1. UMoSi (1 1 2) surface in Pnma: DFT-r2SCAN adsorption energy of whole H2 in r2SCAN -0.67 eV